DFT results

TiHf2NbO8 [P2, monoclinic], +1.5% [010] uniaxial strain
functional: DFT (PBEsol)
net magnetic moment μ: 0.1 Bohr magnetons per atom

trirutile-type lithium hexafluoromolybdate(IV) [P42/mnm, tetragonal]
functional: RPBE
net magnetic moment μ: 0.2 Bohr magnetons per atom

FeCo3 [Pmmm, orthorhombic]
functional: SCAN
net magnetic moment μ: 2.0 Bohr magnetons per atom

MnVO4 [P21/c, monoclinic], (010) plane strained biaxially by +2.4%
functional: rSCAN
net magnetic moment μ: 0.7 Bohr magnetons per atom

Mn4SnN4 [P-43m, cubic], keeping the Cu4SnN4 lattice
functional: DFT (PBEsol)
remark: doubtful
net magnetic moment μ: 0.8 Bohr magnetons per atom

rock-salt vanadium monoxide [Fm-3m, cubic], (110) plane strained biaxially by +3%
functional: AM05
net magnetic moment μ: 0.0 Bohr magnetons per atom

Cr3Mn3Zn2C2 [P-4m2]
functional: r²SCAN+rVV10
net magnetic moment μ: 1.6 Bohr magnetons per atom

PbCrBO4 [Pnma, orthorhombic]
functional: PBE+U
net magnetic moment μ: 0.0 Bohr magnetons per atom

EuGaO3 [C2/m, monoclinic], -1.6% [100] uniaxial strain
functional: DFT (PBEsol)
net magnetic moment μ: 1.2 Bohr magnetons per atom

FePtNi2 [P2/m]
functional: DFT (PBE)
net magnetic moment μ: 1.1 Bohr magnetons per atom

Mn2NiCuSb2 [R3m, rhombohedral]
functional: r2SCAN meta-GGA
net magnetic moment μ: 1.5 Bohr magnetons per atom

LuVO3 [Pm-3m]
functional: WC
remark: doubtful
net magnetic moment μ: 0.1 Bohr magnetons per atom